Task: estimate the ωB97X-D3(BJ) result for the transition state of the gas-phase protolysis Rh(MeCp)(chd) + N2H4 → Rh(NH2NH)(chd) + MeCpH (singlet path; MeCpH: 1-methylcyclopentadiene, chd: 1,3-cyclohexadiene).
Answer: distance between the Rh and C atoms of the bond being broken 2.30 Å, Mayer bond index of the breaking Rh···C bond 0.74, distance between the H and N atoms of the bond being broken 1.58 Å, Mayer bond index of the breaking H···N bond 0.19, forming Rh–N bond length 2.02 Å and MBO(Rh···N) for the bond being formed 0.70

Task: estimate the ωB97X-D3(BJ) result for the gas-phase ligand exchange Rh(EtCp)(cod) + Al(CH3)3 → Rh(CH3)(cod) + Al(EtCp)(CH3)2 (cod: 1,5-cyclooctadiene).
Answer: r_Rh–C (new bond in product 1) 2.03 Å, Mayer bond index for the Rh-C bond formed in the first product 0.95, Rh Hirshfeld charge (first product) 0.34 e, length of the newly formed Al–C bond in the second product 2.25 Å, Mayer bond order of the new Al-C bond in the second product 1.87 and q$_{Hirshfeld}$(Al) in product 2 0.48 e

Q: What does ωB97X-D3(BJ) give for the gas-phase protolysis Rh(C2H4)2Cp + CH$_{3}$SH → Rh(C$_{2}$H$_{4}$)$_{2}$(CH$_{3}$S) + CpH?
A: The internuclear separation of the reacting Rh–C bond in the first reactant is 2.20 Å, the Rh-C Mayer BO (reacting bond, reactant 1) is 1.83, the Hirshfeld stockholder charge of the first reactant's rhodium atom is 0.37 e, the bond distance d(H–S) (reactant 2, reacting bond) is 1.34 Å and the Mayer bond index for the H-S bond that reacts in the second reactant is 0.98.

Task: estimate the ωB97X-D3(BJ) result for the transition state of the gas-phase ligand exchange Rh(EtCp)(cod) + AlCl3 → Rh(cod)Cl + Al(EtCp)Cl2 (singlet path, step 1 of 2; cod: 1,5-cyclooctadiene).
Answer: scissile Rh–C bond distance 2.23 Å, bond order (Mayer) of the Rh–C bond broken on going from reactants to products 1.14, scissile Al–Cl bond distance 2.15 Å, bond order (Mayer) of the Al–Cl bond broken on going from reactants to products 0.96, rhodium–chlorine distance for the bond that the reaction forms 3.31 Å and Mayer bond order (MBO) of the Rh–Cl bond created during the reaction 0.10